First-principles data

Crystal	Space group	System	Theory	Mean electron mass [electron masses]
Li2TaNbO6	R-3, rhombohedral	+2.4% (0001) biaxial strain	PBE	0.60